Simulation summary

4-formula-unit SrTiO$_3$ perovskite supercell with 3 Ba substituted for Sr, lowest arrangement found, (001) film at -1% biaxial strain, space group Pm, pseudocubic axes a ≤ b, single domain at 0 K and fixed strain
functional: r²SCAN+rVV10 with PBEsol's Born charges and ε∞
remark: this method missed its lab check; functionals give different space groups; for one orientation of the dopants; the cell is polar, so this may be a frozen ferroelectric's response; omits the quantum motion that keeps real SrTiO3 non-polar
⟨ε$_s$⟩: 224
static ε$_r$ perpendicular to the film surface: 34.9
static relative permittivity along the a axis: 319
b-axis static dielectric constant: 319
c-axis static κ: 34.8